Task: estimate the r2SCAN with HSE06 band edges result for C on O's site in delafossite CuInO2 in R-3m (remark: further charges may be stable).
Answer: unpaired electrons (charge 0) 2 and unpaired electrons (charge -1) 1